Computed values

| Compound | Space group | Case | Functional | Remark | Result | experimental value |
|---|---|---|---|---|---|---|
| monoclinic chromium platinum sulfide (CrPtS₄) | #10 | - | DFT-r2SCAN | - | magnetic moment 0.43 μ_B/atom | - |
| GaBSb2 | R3m | - | PET-MAD-S 1.6 (machine-learned potential) | without LO-TO splitting | maximum zone-center phonon frequency (no LO-TO splitting) 545 1/cm | - |
| corundum-type In2O3 | R-3c | +2% biaxial strain in the (0001) plane, other dimensions held | DFT-PBEsol | - | calculated minimum direct energy gap 0.723 eV | unstrained In2O3 (bixbyite, Ia-3): band gap 2.9 eV |
| orthorhombic TiGeO₄ | #47 | +1% uniaxial strain along [100] | PW91 | - | m_e* 0.45 m_0 | - |
| SnPt2S6 | P-31m | - | PBE+D3(BJ) | - | E_f -0.49 eV atom⁻¹ | - |
| orthorhombic ordered Sn₀.₂₅Si₀.₇₅O₂ | #42 | - | DFT-PBEsol | - | cell volume per atom 20.1 Å³ per atom | - |
| Hf2Ti2VN5 | C2/m | -1% biaxial strain in the (001) plane | DFT-r2SCAN | - | calculated energy band gap 0.00 eV | - |
| trigonal ordered Sn₀.₂₅Si₀.₂₅Ge₀.₅ | #156 | -0.8% biaxial strain in the (0001) plane | DFT-PBE | - | cell volume per atom 25.5 Å³ per atom | - |
| LaGa6 | Pm-3m | - | DFT-r2SCAN | doubtful: the cell is unstable against strain in DFT | single-crystal elastic constant C11 114.8 GPa; single-crystal elastic constant C12 14.80 GPa; single-crystal elastic constant C44 -22.73 GPa | - |
| trigonal chromium manganese phosphide (Cr₂MnP₃) | #164 | - | SevenNet-0 (machine-learned potential) | doubtful: it relaxed to a cell whose proportions differ from the given one's by over 8% | Hill-averaged shear modulus G_H 67.18 GPa; VRH-averaged elastic modulus E 177.1 GPa; single-crystal elastic constant C11 193.2 GPa; single-crystal elastic constant C12 111.6 GPa; single-crystal elastic constant C13 162.9 GPa; single-crystal elastic constant C33 299.5 GPa | - |
| Ta3Si3C5 | Cm | - | DFT-PBE | - | DOS within ~0.4 eV of E_F 0.184 states/eV per atom | - |
| Pt2Si | P63/mmc | at 20 GPa | DFT-r2SCAN | doubtful | a-axis lattice constant 4.049 angstrom; c-axis length 5.765 angstrom; average distance from each atom to its closest neighbor 2.474 angstrom | - |